- amorphous InGaZnO4 with a low mass density of 5.24 g cm⁻³, O atom (bonded to 2 In and 2 Zn at 1.92 to 2.17 Å), quenched sample no. 6, free of defects: r2SCAN with semicore states (remark: such values missed their lab check; a learned potential made the glass) quadrupole coupling C_Q of ¹⁷O 3.31 MHz
- amorphous In-Ga-O with In:Ga = 1:5, O atom (bonded to 3 Ga; 3.73 Å from the defect) at an O vacancy holding one H (charge -1; as H on metal; the missing O was bonded to 3 Ga; nearest metals Ga at 1.6 Å, In at 1.8 Å, Ga at 2.1 Å, Ga at 3.1 Å and Ga at 3.4 Å): r2SCAN (remark: such values missed their lab check; a learned potential made the glass; metals trap two of the electrons, and in HSE06 such forms are almost never as stable as charge +1) quadrupole coupling C_Q of ¹⁷O 6.59 MHz, field-gradient asymmetry η 0.21
- amorphous In-Ga-Zn oxide (In:Ga:Zn = 3:2:1), O atom (bonded to 4 In; 3.21 Å from the defect) at interstitial H (charge -1; as H on metal; nearest metals In at 1.9 Å, In at 2.0 Å, Ga at 2.8 Å, Ga at 3.0 Å and In at 3.5 Å): r2SCAN (remark: such values missed their lab check; a learned potential made the glass; the structure isn't a minimum in HSE06; usually not the lowest form at this charge) quadrupole coupling C_Q of ¹⁷O 3.03 MHz, field-gradient asymmetry η 0.34
- a-In–Ga–Zn–O with cation ratio In:Ga:Zn = 10:1:1, O atom (bonded to 3 In and 1 Ga at 1.93 to 2.50 Å), quenched sample no. 3, free of defects: r2SCAN with semicore states (remark: such values missed their lab check; a learned potential made the glass) quadrupole coupling C_Q of ¹⁷O 3.52 MHz
- a-In–Ga–Zn–O with cation ratio In:Ga:Zn = 1:1:2, O atom (bonded to 1 In, 1 Ga and 1 Zn; 2.87 Å from the defect) at an O vacancy (charge 0; the missing O was bonded to 2 Ga and 1 Zn; nearest metals Ga at 1.6 Å, Ga at 1.6 Å, Zn at 2.4 Å, Zn at 3.2 Å and Zn at 3.6 Å): r2SCAN (remark: such values missed their lab check; a learned potential made the glass) quadrupole coupling C_Q of ¹⁷O -3.10 MHz, field-gradient asymmetry η 0.65
- amorphous In-Ga-O with In:Ga = 2:1, O atom (bonded to 4 In; 3.23 Å from the defect) at interstitial H (charge -1; as H on metal; nearest metals In at 1.9 Å, In at 1.9 Å, Ga at 2.5 Å, Ga at 2.6 Å and In at 3.2 Å): HSE06 on r2SCAN geometries (remark: such values missed their lab check; a learned potential made the glass; usually not the lowest form at this charge; includes a lasting rearrangement of the glass) quadrupole coupling C_Q of ¹⁷O 2.38 MHz
- Ga2O3 (amorphous), O atom (neighbours Ga at 1.80 Å (which has 4 O), Ga at 1.82 Å (4 O), Ga at 2.34 Å (4 O); 3.01 Å from the defect) at an O vacancy (charge 0; the missing O was bonded to 3 Ga; nearest metals Ga at 1.1 Å, Ga at 1.7 Å, Ga at 2.6 Å, Ga at 3.1 Å and Ga at 3.5 Å): r2SCAN (remark: such values missed their lab check; a learned potential made the glass) quadrupole coupling C_Q of ¹⁷O 5.57 MHz, field-gradient asymmetry η 0.72
- amorphous In2O3, O atom (bonded to 3 In at 2.05 to 2.11 Å), defect-free, quenched sample 2: HSE06 on r2SCAN geometries (remark: such values missed their lab check; a learned potential made the glass) quadrupole coupling C_Q of ¹⁷O 5.29 MHz
- amorphous In-Ga-Zn oxide (In:Ga:Zn = 4:2:3), O atom (bonded to 2 In and 2 Zn; 2.58 Å from the defect) at an O vacancy holding two H (charge 0; as two H on metals; the missing O was bonded to 3 In; nearest metals In at 1.9 Å, In at 2.2 Å, In at 2.3 Å, Zn at 2.9 Å and Zn at 3.2 Å): r2SCAN (remark: such values missed their lab check; a learned potential made the glass) quadrupole coupling C_Q of ¹⁷O 1.99 MHz, field-gradient asymmetry η 0.43
- amorphous In-Zn-O with In:Zn = 1:1, O atom (bonded to 1 In and 3 Zn at 1.90 to 2.27 Å), quenched sample no. 1, free of defects: HSE06 on r2SCAN geometries (remark: such values missed their lab check; a learned potential made the glass) quadrupole coupling C_Q of ¹⁷O 3.76 MHz
- amorphous In-Zn-O with In:Zn = 1:3, O atom (bonded to 1 In and 3 Zn at 1.97 to 2.21 Å), quenched sample no. 1, free of defects: HSE06 on r2SCAN geometries (remark: such values missed their lab check; a learned potential made the glass) quadrupole coupling C_Q of ¹⁷O 3.36 MHz
- a-In–Ga–Zn–O with cation ratio In:Ga:Zn = 2:1:3, O atom (bonded to 2 In and 2 Zn at 1.97 to 2.22 Å), quenched sample no. 1, free of defects: r2SCAN with semicore states (remark: such values missed their lab check; a learned potential made the glass) quadrupole coupling C_Q of ¹⁷O -2.45 MHz
- a-In–Ga–Zn–O with cation ratio In:Ga:Zn = 1:3:6, O atom (bonded to 2 In and 2 Zn; 3.18 Å from the defect) at interstitial H (charge -1; as a hydroxyl; nearest metals Zn at 2.4 Å, Zn at 2.4 Å, Zn at 2.6 Å, Zn at 2.7 Å and In at 2.7 Å): HSE06 on r2SCAN geometries (remark: such values missed their lab check; a learned potential made the glass; it may ionize in a larger cell; metals trap two of the electrons, and in HSE06 such forms are almost never as stable as charge +1) quadrupole coupling C_Q of ¹⁷O 1.15 MHz
- amorphous Ga-Zn-O with Ga:Zn = 1:2, O atom (bonded to 1 Ga and 3 Zn; 3.15 Å from the defect) at an O vacancy holding one H (charge +1; as H on metal; the missing O was bonded to 2 Ga and 2 Zn; nearest metals Ga at 1.7 Å, Zn at 2.5 Å, Zn at 2.7 Å, Zn at 3.4 Å and Ga at 3.6 Å): HSE06 on r2SCAN geometries (remark: such values missed their lab check; a learned potential made the glass; includes a lasting rearrangement of the glass) quadrupole coupling C_Q of ¹⁷O 2.53 MHz
- a-In–Ga–Zn–O with cation ratio In:Ga:Zn = 3:1:2, O atom (bonded to 1 In, 1 Ga and 1 Zn; 3.22 Å from the defect) at interstitial H (charge -1; as a hydroxyl; nearest metals Ga at 2.3 Å, In at 2.7 Å, In at 2.7 Å, Zn at 3.1 Å and In at 3.2 Å): HSE06 on r2SCAN geometries (remark: such values missed their lab check; a learned potential made the glass; metals trap two of the electrons, and in HSE06 such forms are almost never as stable as charge +1; includes a lasting rearrangement of the glass) quadrupole coupling C_Q of ¹⁷O 3.55 MHz
- a-In–Ga–Zn–O with cation ratio In:Ga:Zn = 2:1:2, O atom (bonded to 3 In and 1 Zn at 1.95 to 2.26 Å), quenched sample no. 2, free of defects: HSE06 on r2SCAN geometries (remark: such values missed their lab check; a learned potential made the glass) quadrupole coupling C_Q of ¹⁷O 2.07 MHz